Computed values

CuZnO$_{2}$ (Ima2, no. 46) by revPBE -> magnetization M 0.1 μB/atom